Computed values

hexagonal Ag4SrZn (space group P-6m2, no. 187) / SevenNet-0 (machine-learned potential) / bulk modulus: 59 GPa
orthorhombic Al5Ge4Rh2SnY6 (space group Amm2, no. 38) / PBEsol / energy of formation: -0.9 eV per atom